Simulation summary

The (001) surface plane of YSc4N5 (yttrium scandium nitride) [I4/m, no. 87] (thickness t = 4.6 Å) was studied in DFT (LDA), where its ionization potential equals 3.6 eV. The (010) surface plane of Ni2SiGe [Pmc2_1, no. 26] (thickness t = 17.0 Å) was studied in DFT-r2SCAN, where its E_vac − E_F equals 4.4 eV. The (11-20) surface plane of InAlPAs [R3m, no. 160] (thickness t = 6.1 Å) was studied in DFT (LDA), where its ionization potential equals 5.5 eV. A (010) slab of RuTe2 (ruthenium telluride) (~13 Å thick) was studied in DFT-PBEsol, where its E_vac − E_F equals 4.7 eV.